DFT results

Q: What does DFT (r2SCAN) give for CaCd2ZnSe4 in R3m?
A: The softest optical mode frequency at q = 0 (negative if unstable) is 18.20 cm⁻¹.

Task: estimate the DFT-PBEsol result for GaAlB$_{2}$N$_{4}$ in Pm.
Answer: softest optical mode frequency at q = 0 (negative if unstable) 201.0 cm⁻¹, mean high-frequency relative permittivity 5.128 and isotropically averaged refractive index n(λ → ∞) 2.265

Q: What does HISS give for Nb$_{2}$WB$_{6}$ in R$\bar{3}$m?
A: The softest optical mode frequency at q = 0 (negative if unstable) is 121.9 cm⁻¹.

Q: What does HISS+SOC give for InAlP2 in I-42d?
A: The softest optical mode frequency at q = 0 (negative if unstable) is 93.06 cm⁻¹.